amorphous In-Ga-Zn oxide (In:Ga:Zn = 4:1:1), nearest metal to an H on metal at an O vacancy holding one H (charge -1; with two electrons trapped on metals) by r2SCAN ΔSCF (remark: not checked against measurements; a learned potential made the glass; without the cell's charged background, about 0.2 eV higher per unit of positive charge; most sites may ionize in a larger cell; some sites aren't minima in HSE06; some sites include a lasting rearrangement of the glass; most sites are probably less stable than at charge +1) → In 3d core-level shift (CLS) averaged over 13 In sites and referenced to the mean In binding energy in the defect-free film -0.03 eV, In 3d BE shift vs. the defect-free film's In mean (lowest of 13 In sites) -0.24 eV, In 3d binding energy minus its mean over In atoms in the defect-free film, highest of 13 sites where the atom in question is In 0.25 eV, In 3d XPS binding energy shift from the indium average of the defect-free film, mean of the 4 sites coordinated to 4 O and 1 H 0.02 eV, In 3d XPS binding energy shift from the indium average of the defect-free film, mean of the 8 sites coordinated to 5 O and 1 H -0.08 eV
amorphous In-Ga-Zn oxide (In:Ga:Zn = 5:1:3), In atom (neighbours O at 2.18, 2.19, 2.19, 2.21 and 2.23 Å; H at 1.96 Å; nearest metal In at 3.05 Å; 1.96 Å from the defect) at interstitial H (charge -1; as H on metal; nearest metals In at 2.0 Å, In at 2.0 Å, Zn at 2.6 Å, Zn at 3.0 Å and Ga at 3.2 Å) by r2SCAN ΔSCF (remark: not checked against measurements; a learned potential made the glass; usually not the lowest form at this charge; without the cell's charged background, about 0.2 eV higher per unit of positive charge) → In 3d binding energy relative to the average for indium in the defect-free film 0.07 eV